Calculated properties

lithium scandium fluoride (LiScF4) in I-4m2, #119; DFT-r2SCAN; crystallographic density Dx 2.77 g cm⁻³; atomization energy per atom 5.37 eV/atom
MnI2 in Pnnm; r2SCAN+U; atomic volume 35.2 Å³ per atom
strontium manganese tantalum oxide (Sr2MnTaO6) in I4/m, #87; DFT-PBE; crystallographic density Dx 6.58 g cm⁻³; formation energy with respect to competing phases 0 meV per atom; atomization energy per atom 6.10 eV/atom
Ta3Co2B3Te in C2/m, #12, wavelength: 633, thickness: 10; r2SCAN+rVV10, from the optical spectrum; intraband plasma frequency 2.49 eV
YRuGe in Pnma; DFT-r2SCAN; heat of formation -0.76 eV/atom
CoVOF6 in P1, #1; r2SCAN+rVV10; net magnetic moment μ 0.00 μ_B/atom
Li4MgP2 in Pmm2; LAK; calculated energy gap 2.03 eV
Bi2ZnO2Cl4 in P-4m2, #115; r2SCAN+rVV10; net magnetic moment μ 0.00 μ_B/atom
K2PbO3 in P63/mcm; DFT-r2SCAN; heat of formation -1.40 eV/atom
mercury gallium selenide (HgGa2Se4) in I-42m, #121; HSEsol; atomic volume 24.9 Å³ per atom
NaCuTiF7 in C2221; a learned potential, which relaxed it where DFT didn't; equilibrium volume predicted by a machine-learned interatomic potential 12.27 Å³ per atom; E_form (relaxed and evaluated with an ML potential) -2.916 eV/atom; MLIP hull distance at the MLIP-optimized geometry 35 meV per atom
CoFeO3(OH) in C2/m, #12; r2SCAN+rVV10; heat of formation -1.28 eV/atom